With r2SCAN meta-GGA, we obtain for Ti6AlP2 in P-62m, No. 189 a single-crystal elastic constant C11 of 263 GPa, a single-crystal elastic constant C12 of 101 GPa, a single-crystal elastic constant C13 of 98.5 GPa, a single-crystal elastic constant C33 of 192 GPa and a single-crystal elastic constant C44 of 94.9 GPa.

With r2SCAN meta-GGA, we obtain for Ag5BiF8 in I-4, No. 82 a single-crystal elastic constant C16 of -2.9 GPa.

With r2SCAN meta-GGA, we obtain for LaYGaSi in Amm2, No. 38 a single-crystal elastic constant C11 of 130 GPa, a single-crystal elastic constant C12 of 40.3 GPa, a single-crystal elastic constant C13 of 29.8 GPa, a single-crystal elastic constant C22 of 124 GPa, a single-crystal elastic constant C23 of 45.8 GPa and a single-crystal elastic constant C33 of 134 GPa.

Calculations on MgAl2VO6 in P1, No. 1 with r2SCAN+U yield a single-crystal elastic constant C44 of 110 GPa, a single-crystal elastic constant C55 of 105 GPa, a single-crystal elastic constant C66 of 128 GPa, a single-crystal elastic constant C14 of -18.8 GPa, a single-crystal elastic constant C15 of 3.5 GPa and a single-crystal elastic constant C16 of 1.4 GPa.

With r2SCAN meta-GGA, we obtain for SrZnF6 in P-1, No. 2 a single-crystal elastic constant C11 of 78.5 GPa, a single-crystal elastic constant C12 of 26.5 GPa, a single-crystal elastic constant C13 of 27.9 GPa, a single-crystal elastic constant C22 of 51.4 GPa, a single-crystal elastic constant C23 of 23.8 GPa and a single-crystal elastic constant C33 of 49.4 GPa.

With r2SCAN+rVV10, we obtain for C13H9CdN5S5 in P-1 a single-crystal elastic constant C44 of 4.3 GPa, a single-crystal elastic constant C55 of 5.6 GPa, a single-crystal elastic constant C66 of 5.8 GPa, a single-crystal elastic constant C14 of -0.2 GPa, a single-crystal elastic constant C15 of 0.3 GPa and a single-crystal elastic constant C16 of 0.8 GPa.

With r2SCAN meta-GGA, we obtain for CsHgAlF6 in Imma, No. 74 a single-crystal elastic constant C44 of 27.0 GPa, a single-crystal elastic constant C55 of 13.5 GPa and a single-crystal elastic constant C66 of 18.9 GPa.

Calculations on C16H14O6Zn in P21, No. 4 with r2SCAN+rVV10 yield a single-crystal elastic constant C44 of 7.0 GPa, a single-crystal elastic constant C55 of 14.3 GPa, a single-crystal elastic constant C66 of 12.3 GPa, a single-crystal elastic constant C15 of -1.7 GPa, a single-crystal elastic constant C25 of -3.9 GPa and a single-crystal elastic constant C35 of 22.3 GPa.